Calculated properties

* Al$_3$Y [P6$_3$/mmc, No. 194], Cl interstitial defect: RPBE (remark: not checked against measurements) E$_f$ − E$_f$,min for Cl sites, Al-rich limit bounded by zero native defect formation energy 0.77 eV, E$_f$ − E$_f$,min for Cl sites, Y-rich limit bounded by zero native defect formation energy 1.59 eV, defect formation energy relative to the lowest-energy Cl site, with chemical potentials halfway between their extremes 1.07 eV